Calculated properties

formula & case & theory & remark & result \\
\hline
reaction MoF6* + Zn* → MoF5* + ZnF* on the Mo(110) surface & - & harmonic transition-state theory on r2SCAN+rVV10//rev-vdW-DF2 & the same calculation in rev-vdW-DF2 missed its lab check on barriers; only an estimate, as no saddle converged; further bonds break past the saddle & common logarithm of the rate constant of the back reaction in s⁻¹ per site, at 300 °C and unit coverages -5.1 \\
cleavage of fluorine from surface-bound SiCl3F, with SiCl3 and F both staying adsorbed, on tetragonal MoSi2(112) terminated by silicon & - & harmonic transition-state theory on RPBE//rev-vdW-DF2 & - & common logarithm of the rate constant of the back reaction in s⁻¹ per site, at 300 °C and unit coverages -9.5; common logarithm of the reaction probability per molecule striking the surface from the gas at 300 °C -17.8 \\
TiF* + H* → Ti* + HF* on Al3Ti (110), Al-terminated surface & - & harmonic transition-state theory on r2SCAN+rVV10//rev-vdW-DF2 & the same calculation in rev-vdW-DF2 missed its lab check on barriers & common logarithm of the rate constant of the back reaction in s⁻¹ per site, at 300 °C and unit coverages 11.2 \\
SiHF3* → SiHF2* + F* on the Si-terminated C54-TiSi2(111) surface & - & harmonic transition-state theory on r2SCAN+rVV10//rev-vdW-DF2 & the same calculation in rev-vdW-DF2 missed its lab check on barriers; a lower path, on which other bonds change too, may exist & common logarithm of the rate constant of the back reaction in s⁻¹ per site, at 300 °C and unit coverages 2.8; common logarithm of the reaction probability per molecule striking the surface from the gas at 300 °C -12.3 \\
NH3(ad) → NH2(ad) + H(ad) on β-Mo2N(001) (Mo/N-terminated) & - & harmonic transition-state theory on r2SCAN+rVV10//rev-vdW-DF2 & the same calculation in rev-vdW-DF2 missed its lab check on barriers & common logarithm of the rate constant of the back reaction in s⁻¹ per site, at 300 °C and unit coverages 1.3; common logarithm of the reaction probability per molecule striking the surface from the gas at 300 °C -0.4 \\
AlHCl* → AlH* + Cl* on Ir(111) & - & harmonic transition-state theory on optB88-vdW//rev-vdW-DF2 & the same calculation in rev-vdW-DF2 missed its lab check on barriers; the barrier may be far too high, as the path may not begin at the reactant's lowest pose & common logarithm of the rate constant of the back reaction in s⁻¹ per site, at 300 °C and unit coverages 11.0 \\
surface reaction RhH(CO)4_ads → RhH(CO)3_ads + CO_ads over Rh(111) & - & harmonic transition-state theory on rev-vdW-DF2 & this method missed its lab check on barriers; the barrier may be far too high, as the path may not begin at the reactant's lowest pose; it probably has a faster way to split & common logarithm of the rate constant of the back reaction in s⁻¹ per site, at 300 °C and unit coverages 0.5; common logarithm of the reaction probability per molecule striking the surface from the gas at 300 °C 0.0 \\
reaction HiPr-amd* → iPr-amd* + H* on Al/Co-terminated CoAl(110) & HiPr-amd: N,N'-diisopropylacetamidine, iPr-amd: N,N'-diisopropylacetamidinate & harmonic transition-state theory on r2SCAN+rVV10//rev-vdW-DF2 & the same calculation in rev-vdW-DF2 missed its lab check on barriers; the slab's lower magnetic state isn't used & common logarithm of the rate constant of the back reaction in s⁻¹ per site, at 300 °C and unit coverages 1.0; common logarithm of the reaction probability per molecule striking the surface from the gas at 300 °C 0.0 \\
dissociation of adsorbed SiHSiH into 2 adsorbed SiH on Ru(10-11) & - & harmonic transition-state theory on optB88-vdW//rev-vdW-DF2 & the same calculation in rev-vdW-DF2 missed its lab check on barriers & common logarithm of the rate constant of the back reaction in s⁻¹ per site, at 300 °C and unit coverages 6.0 \\
the reaction SiI2N(CH3)2* → N(CH3)2* + SiI2* on Si-terminated NbSi2(10-12) & - & harmonic transition-state theory on rev-vdW-DF2 & this method missed its lab check on barriers; the surface itself rearranges & common logarithm of the rate constant of the back reaction in s⁻¹ per site, at 300 °C and unit coverages 6.9 \\
CH3C* → CH3* + C* step on the tetragonal WSi2(112) surface with Si termination & - & harmonic transition-state theory on rev-vdW-DF2 & this method missed its lab check on barriers; the surface itself rearranges & common logarithm of the rate constant of the back reaction in s⁻¹ per site, at 300 °C and unit coverages -3.9 \\
CH3O_ads → CH3_ads + O_ads on silicon-terminated TaSi2(10-12) & - & harmonic transition-state theory on RPBE//rev-vdW-DF2 & the surface itself rearranges; a structure isn't fully relaxed & common logarithm of the rate constant of the back reaction in s⁻¹ per site, at 300 °C and unit coverages -7.4 \\
adsorbed H2O + adsorbed F → adsorbed HF + adsorbed OH on Al-terminated θ-CuAl2(001) & - & harmonic transition-state theory on optB88-vdW//rev-vdW-DF2 & the same calculation in rev-vdW-DF2 missed its lab check on barriers; a lower minimum than the products' lies just after the saddle & common logarithm of the rate constant of the back reaction in s⁻¹ per site, at 300 °C and unit coverages 13.1 \\
Ta–ligand bond scission in Ta(CH3CH(CH2)CH3)Cl4* giving TaCl4* + CH3CH(CH2)CH3* over Al-terminated Al3Ta(110) & - & harmonic transition-state theory on r2SCAN+rVV10//rev-vdW-DF2 & the same calculation in rev-vdW-DF2 missed its lab check on barriers; the program warned about an electronic state & common logarithm of the rate constant of the back reaction in s⁻¹ per site, at 300 °C and unit coverages -2.2 \\